According to DFT (PBEsol), Mg3CdO4 (magnesium cadmium oxide) (space group Pmm2) has a polycrystalline transverse sound velocity of 3.286 km/s and a θD from elastic constants of 476.0 K.

At the DFT (PBEsol) level, InGa2NAs2 (space group Imm2) shows a polycrystalline transverse sound velocity of 2.625 km/s and a θD from elastic constants of 322.0 K.

According to DFT (PBEsol), the Fe-Ni-Al compound Fe2Ni2Al (space group R-3m) has a polycrystalline transverse sound velocity of 2.808 km/s and a θD from elastic constants of 419.9 K.

At the SevenNet-0 (machine-learned potential) level, K2Ti2F4BrCl3 (space group I4mm) shows a polycrystalline transverse sound velocity of 2.695 km/s and a θD from elastic constants of 318.8 K.

According to MACE-MPA-0 (machine-learned potential), Ba2Ca8ZnCd (space group I4/mmm) has a polycrystalline transverse sound velocity of 1.921 km/s and a θD from elastic constants of 185.7 K.

At the DFT (PBEsol) level, In4SnGeS2 (space group I-4) shows a polycrystalline transverse sound velocity of 1.881 km/s and a θD from elastic constants of 204.3 K.

At the r2SCAN meta-GGA level, Gd3RbNa2S6 (gadolinium rubidium sodium sulfide) (space group C2/m) shows a polycrystalline transverse sound velocity of 2.524 km/s and a θD from elastic constants of 284.1 K.

According to r2SCAN meta-GGA, SnGeSi2O8 (space group C2/m) has a polycrystalline transverse sound velocity of 5.335 km/s and a θD from elastic constants of 842.0 K.

According to r2SCAN meta-GGA, SnSi3 (tin silicide) (space group Cmcm) has a polycrystalline transverse sound velocity of 3.835 km/s and a θD from elastic constants of 441.8 K.

According to DFT (PBEsol), BaSrBi2O2Se3 (space group Cm) has a polycrystalline transverse sound velocity of 1.814 km/s and a θD from elastic constants of 205.9 K.

At the Stillinger-Weber (force field) level, Zn2CdHgS4 (zinc cadmium mercury sulfide) (space group P-42m) shows a polycrystalline transverse sound velocity of 2.274 km/s and a θD from elastic constants of 270.2 K.

At the PET-OMat-S (machine-learned potential) level, the Mg-Hf-Zr-Zn compound Mg2Hf5Zr3Zn2 (space group Imm2) shows a polycrystalline transverse sound velocity of 1.944 km/s and a θD from elastic constants of 232.3 K.